compound & symmetry & system & theory & result \\
\hline
tetragonal ordered CsCaSb₀.₅As₀.₅ & P4mm, #99 & - & AFQMC & atomisation energy per atom 2.781 eV/atom \\
In2IClBr4 & P1 & - & MACE-MPA-0+D3(BJ) (machine-learned potential) & V/N 32.5 Å³ per atom \\
cubic Sn₃Pb₅ & P4̄3m, #215 & - & PET-OMat-S (machine-learned potential) & V/N 41.0 Å³ per atom \\
orthorhombic Cs₂VI₃F & Immm, #71 & uniaxial strain ∥ [010]: +3% & PET-OMat-S (machine-learned potential) & V/N 39.4 Å³ per atom \\
bcc SF₆ & Im3̄m, #229 & - & GLLB-SC & calculated band gap 11.05 eV \\
hexagonal Ca₃Mg & P6̄m2, #187 & - & GGA-PBEsol & E_form 0.04 eV/atom \\
monoclinic AlVO₄ & P2/c, #13 & - & r2SCAN meta-GGA & V/N 9.1 Å³ per atom \\
tetragonal SrSc₂S₄ & I422, #97 & using the SrAl₂S₄ cell parameters & EV93 & average ε∞ 5.378; polarization-averaged long-wavelength refractive index 2.319 \\